Computed values

r2SCAN+rVV10 gives BaPd3Sb2 (space group C2/m) a hyperbolic window width ΔE of 0.00 eV, a C* (CIE L*C*h) of 3, a perceptual lightness L* of 70.4, an a* of 2, a colour coordinate b* of 3 and a lowest plasma energy ħω_p over all polarisations of 2.11 eV.
r2SCAN+rVV10 gives praseodymium orthoborate (PrBO₃) (space group Pnma, no. 62) (remark: 4f moments left out) a magnetic moment of 0.00 μB/atom.
r2SCAN gives GaAl2P3 (space group Imm2) (temperature: 300) a lattice contribution to the thermal conductivity at 300 K, maximized over direction (Boltzmann equation, r2SCAN functional) of 54.66 W/m-K, a direction-averaged phonon thermal conductivity of the isotopically pure crystal at 300 K from the Boltzmann transport equation with r2SCAN of 46.78 W/m-K, a four-phonon scattering fraction for heat-carrying modes at 300 K from the Boltzmann transport equation with r2SCAN of 5.0 %, a thermal-conductivity-weighted median phonon mean free path at 300 K from r2SCAN BTE calculations of 323.5 nm, an a-axis lattice thermal conductivity at 300 K (r2SCAN, phonon BTE) of 54.66 W/m-K and a lattice thermal cond. κ_latt ∥ b (T = 300 K, r2SCAN, Boltzmann eq.) of 40.19 W/m-K.
r2SCAN+U, for one domain at 0 K gives fresnoite-type Ba₂VSi₂O₈ an absolute value of the piezoelectric charge constant d_33 along the c axis of 7.8 pC/N.